First-principles data

half-Heusler TiNiGe (F-43m)
functional: DFT (LDA)
min. optical phonon freq. at Γ (imag. as negative): 253.7 1/cm

rock-salt CsF
functional: GW (G0W0@PBEsol)
calculated E_g^dir: 8.672 eV

TiGeSi (Fdd2)
functional: DFT (r2SCAN)
calculated band gap: 0.00 eV

delafossite CuRhO2 (R-3m), -0.8% biaxial strain in the (0001) plane
functional: optB88-vdW
ΔE vs. the undeformed cell: 1.045 meV per atom
direction-averaged in-plane stress σ_ip (positive for tension): -1.717 GPa

BaCO3 (R3m), +4.5% uniaxial strain along [0001], other dimensions held
functional: DFT-PBE
CBM effective mass: 0.79 m_e

AuLi3 (Fm-3m)
functional: PET-OMAD-S (machine-learned potential)
ΔH_f: -0.36 eV atom⁻¹

Na (C2/m)
functional: DFT (r2SCAN)
electron-phonon coupling strength λ: 0.173
electron mean free path at 300 K: 48.01 nm
expt.: Na (Im-3m): electron–phonon coupling constant = 0.16 (recommended thermodynamic lambda)

Al2CuIr (P4/mmm)
functional: PET-OMat-S (machine-learned potential)
min. optical phonon freq. at Γ (imag. as negative): 56.53 1/cm

CaGaSiH (P3m1), +3% biaxial strain in the (0001) plane
functional: DFT (LDA)
calculated band gap: 0.00 eV

antifluorite Na2Te, [110] axis strained uniaxially by -1.6%
functional: rev-vdW-DF2
calculated E_g^dir: 2.003 eV

Al2CuNi (R3m)
functional: EAM (force field)
remark: doubtful: it relaxed to a cell whose proportions differ from the given one's by over 8%
min. optical phonon freq. at Γ (imag. as negative): 83.61 1/cm

Ti2WTa (F-43m)
functional: DFT (r2SCAN)
remark: doubtful
cell volume per atom: 16.9 A^3/atom

ordered Sn0.375Si0.625 (P-4m2), constrained to the Ge3Si5 lattice
functional: DFT (LDA)
D(E) averaged from about 0.2 eV below to about 0.2 eV above E_F: 0.045 states/eV per atom

TlYSe2 (R-3m)
functional: WC
cell volume per atom: 28.2 A^3/atom

ZrHfC (R3m)
functional: DFT-PBEsol
remark: without LO-TO splitting
highest-frequency Γ mode without LO–TO splitting: 590 1/cm

Si2N2O (Cmc21)
functional: PBE+D3(BJ)
directionally averaged hole effective mass (harmonic mean): 2.123 m_e

zinc-blende AlAs (F-43m)
functional: DFT (r2SCAN)
directionally averaged hole effective mass (harmonic mean): 0.266 m_e

rock-salt TaC (Fm-3m), [001] axis strained uniaxially by +2.4%
functional: PW91
basal-plane ρλ: 7.008 10⁻¹⁶ Ω m²
ρ_0 × λ (∥ c): 7.213 10⁻¹⁶ Ω m²

cubic Na2S, under biaxial strain of +1% in the (001) plane
functional: rVV10
calculated band gap: 2.24 eV

NiAs-type PdSb, under biaxial strain of +1% in the (0001) plane
functional: DFT-PBEsol
e-ph resistivity at 300 K (I ∥ ab): 14.66 micro-ohm cm
phonon-induced electrical resistivity in the c direction at 300 K: 17.26 micro-ohm cm
electron-phonon coupling strength λ: 0.560
electron mean free path at 300 K: 7.223 nm

GaP (F-43m), constrained to the GaAs lattice
functional: DFT-PBEsol
calculated E_g^dir: 0.838 eV
expt.: unstrained GaP (zincblende, F-43m): smallest direct gap = 2.78 eV (300 K)

tetragonal BaO2 (I4/mmm), shear strain of +1.5% between the [110] and [001] directions
functional: DFT (r2SCAN)
remark: doubtful
minimum first-shell distance around Ba: 2.684 angstrom

In2ZnO4 (Fd-3m), constrained to the ZnGa2O4 lattice
functional: DFT-PBEsol
calculated E_g^dir: 2.195 eV

MoTi (Pm-3m)
functional: DFT (LDA)
cell volume per atom: 14.9 A^3/atom